Tetrakis(dimethylamido)molybdenum adsorbed on a full inhibitor layer of acetylacetone (enol) (bound by Hacac → C5H7O2* + ½ H2; 3.3 per nm²), less one molecule per cell, on Mo(110) (clean surface) (1.54 nm² surface unit cell) was studied in r2SCAN+rVV10, where its shortest distance from the molecule's H to the surface's Mo equals 3.12 Å, its height of the precursor's Mo above the undisturbed layer's top heavy atom equals 3.1 Å and its net Bader charge of the adsorbed molecule equals 0.26 e.